compound; symmetry; measured; method; energy of formation [eV per atom]
coesite (SiO2); C2/c; formation enthalpy -906.9 kJ/mol (coesite, 298 K); MACE-MPA-0 (machine-learned potential); -2.94
Mg1 S1 Se1 Zn1; I2₁2₁2₁; -; PET-OMat-S+D3(BJ) (machine-learned potential); -1.05